r²SCAN+rVV10 predicts that Br₃CdIn [Cmcm] has a cell volume per atom of 30 A^3/atom.
r²SCAN+rVV10 predicts that CaCdCs₄Se₄ [I-4] has a cell volume per atom of 38 A^3/atom.
r²SCAN+U+rVV10 predicts that AuF₈K₂Mn [C2/m] has a cell volume per atom of 15 A^3/atom.
DFT (r2SCAN) predicts that AgO₃Ru [R-3] has a cell volume per atom of 13 A^3/atom.